Computed values

We ran r2SCAN meta-GGA on PuSF (P4/nmm) and found that its lightness in the CIE L*a*b* color space is 49, its CIELAB a* is -1, its yellowness (b*) is -3 and its CIELAB chroma C* is 3.
When SrY2Ni4Ga2 (C2/m) is calculated with r2SCAN meta-GGA, the lightness in the CIE L*a*b* color space is 77, the CIELAB a* is 1, the yellowness (b*) is -1 and the CIELAB chroma C* is 2.
We ran r2SCAN meta-GGA on Ti3Ta2B6 (Cmmm) and found that its lightness in the CIE L*a*b* color space is 75, its CIELAB a* is 0.00, its yellowness (b*) is 0.00 and its CIELAB chroma C* is 1.
We ran r2SCAN meta-GGA on YRh2Cu3 (P6/mmm) and found that its lightness in the CIE L*a*b* color space is 82, its CIELAB a* is 0.00, its yellowness (b*) is 2 and its CIELAB chroma C* is 2.
We ran r2SCAN meta-GGA on Ni6Zn2B (Fm-3m) and found that its lightness in the CIE L*a*b* color space is 82, its CIELAB a* is 0.00, its yellowness (b*) is 11 and its CIELAB chroma C* is 11.
When La2Au4InSi3 (P-4m2) is calculated with r2SCAN meta-GGA, the lightness in the CIE L*a*b* color space is 79, the CIELAB a* is -2, the yellowness (b*) is 4 and the CIELAB chroma C* is 5.
When Y6Ir2Te3Se (C2/m) is calculated with r²SCAN+rVV10, the lightness in the CIE L*a*b* color space is 64, the CIELAB a* is -3, the yellowness (b*) is -8 and the CIELAB chroma C* is 9.
When BaCd (Pm-3m) is calculated with r2SCAN meta-GGA, the lightness in the CIE L*a*b* color space is 81, the CIELAB a* is -8, the yellowness (b*) is -2 and the CIELAB chroma C* is 8.